Computed values

| compound | symmetry | system | theory | remark | result |
|---|---|---|---|---|---|
| Fe₃MnNi₃Pt(110) surface | P4mm | 7.3 Å thin film | HSE06 | doubtful: it includes the strain energy of another functional's geometry | γ_surf 1.92 J m-2 |
| N₂Ta₂Ti₃Zr₃ | Fmmm | - | HSEsol | - | DOS within ~0.4 eV of E_F 0.518 states/eV per atom |
| Cd₄S₂SeTe | Cm | - | PET-OMat-S (machine-learned potential) | - | volume per atom 29.5 Å³ per atom |
| cobaltous chromate (CoCrO₄) | C2/c | Nb_Cr center, substitution level 1/6 | r²SCAN+rVV10 | doubtful: it includes the strain energy of another functional's geometry | energy of substitution -1.77 eV |
| InGa5TeSeS4 | Cm | - | rev-vdW-DF2 | - | volume per atom 24.8 Å³ per atom |
| GaIn₃Te₄ | Cm | - | r²SCAN+D3(BJ) | - | volume per atom 34.5 Å³ per atom |
| Sc2WBiO8 | Cmmm | S substituting for O (next to 2 Sc and 1 W), 1 in 16 | PBEsol | - | DOS within ~0.4 eV of E_F 0.261 states/eV per atom |
| Ta2WMo2Si3 | C2/c | neutral Mo-on-Si antisite (next to 4 Mo, 2 Si and 4 Ta), 32-atom cell | r2SCAN | - | average outward displacement of the defect's nearest neighbors 0.039 Å; largest displacement magnitude among host-lattice atoms 0.069 Å |
| GaMn₂W | P4/mmm | - | HSE06 | - | DOS within ~0.2 eV of E_F 0.363 states/eV per atom; spin polarization ratio near the Fermi energy 32.87 %; maximum local spin moment 3.389 Bohr magnetons |
| Sn3Ge2S2Se8 | Cm | sheet, 2 layers | LDA | - | theoretical electronic band gap 0.23 eV |
| C₂Ge₅Si₅ | P3m1 | V_Si× center (next to 4 Si), 36-atom cell, μ_i = μ_i(pure element) | WC | doubtful: it includes the strain energy of another functional's geometry | E_f 1.50 eV |
| Hf₂PtSi₂(100) surface | P4/mbm | 12.6 Å thin film | LDA | - | DOS within ~0.2 eV of E_F 0.457 states/eV per atom |
| Ge₄SiSn(010) surface | Cm | H-capped slab of thickness 4.1 Å | r2SCAN | - | E_surf with the bulk solid and H₂ molecules as reference states 0.292 J m-2 |
| fluorite-type PtSn2 | Fm-3m | (110) surface, 6.8 Å film | LDA | - | theoretical electronic band gap 0.00 eV |
| cubic spinel cupric chromite | - | Oᵢ× center, 28-atom cell, μ_i = μ_i(pure element) | WC | doubtful: it includes the strain energy of another functional's geometry | E_f 1.68 eV |
| Au4ZnGe | Fddd | (100) surface, 9.4 Å film | optPBE-vdW | doubtful | DOS within ~0.2 eV of E_F 0.301 states/eV per atom |
| NiP₂Y | I4̄m2 | Se_P center, substitution level 1/18 | LDA | doubtful: it includes the strain energy of another functional's geometry | energy of substitution 0.22 eV |
| GaMgZn | P6̄m2 | - | MS-PBEl | - | DOS within ~0.2 eV of E_F 0.317 states/eV per atom; average v_F 11.68 10⁵ m/s |
| MgAs2P2 | P21/c | - | HSE06 | - | mean interatomic distance between phosphorus and its 2 nearest neighbouring atoms 2.271 Å; mean interatomic distance between arsenic and its 2 nearest neighbouring atoms 2.304 Å |
| O₈P₂SrV | C2/m | - | r²SCAN0 | - | theoretical gap between the highest occupied and lowest unoccupied levels 4.023 eV; maximum local spin moment 0.868 Bohr magnetons |
| CSi₁₁ | P4̄m2 | Cuᵢ× center, Si-rich limit, 48-atom supercell | MACE-MPA-0 (machine-learned potential) | - | E_f 1.28 eV |
| trigonal dilithium hexafluorozirconate(101̄1) surface | - | 6.3 Å thin film | HISS | - | theoretical electronic band gap 10.21 eV |
| τ-manganese aluminum | P4/mmm | Fe_Al center, substitution level 1/16 | r²SCAN+rVV10 | - | DOS within ~0.4 eV of E_F 0.533 states/eV per atom; spin polarization ratio near the Fermi energy -40.24 %; maximum local spin moment 2.909 Bohr magnetons |
| Br₆GeRbSc(112̄0) surface | P312 | 7.0 Å thin film | HSE06 | - | theoretical electronic band gap 4.02 eV |
| Heusler AlNbRu₂ | - | Cd_Ru center, substitution level 1/16 | PBEsol | - | energy of substitution 2.85 eV |
| Co₃Ir₃Ru | P6₃/m | - | HSE06 | - | DOS within ~0.4 eV of E_F 0.487 states/eV per atom; spin polarization ratio near the Fermi energy 3.41 %; maximum local spin moment 2.236 Bohr magnetons |
| CoTeBr | C2/m | sheet, 5 layers | r2SCAN | - | electron affinity 4.47 eV |
| AlB₂Ga₂P₅ | Cm | - | PET-OMat-S (machine-learned potential) | - | bulk modulus 101 GPa |
| As₅B₄Ga(100) surface | Imm2 | 6.9 Å thin film | HISS | - | theoretical smallest direct gap 1.489 eV |
| Hf2Fe3Sn | P63/mmc | - | r²SCAN+SOC | - | net magnetization 0.76 μ_B/atom |
| CoH₆Rb₃ | Fm3̄m | - | HSE06 | - | volume per atom 15.6 Å³ per atom |
| Ge₄SeTe₃ | Cm | V_Te× center (site 1 of 3), 32-atom cell, μ_i = μ_i(pure element) | PET-MAD-S 1.6 (machine-learned potential) | - | E_f 2.40 eV |